[r²SCAN] Sc2CuSb4 [P-4m2]: minimum copper–antimony bond distance d_min = 2.51 Å, closest Sb–Sb contact distance = 2.99 Å, minimum scandium–copper bond distance d_min = 3.02 Å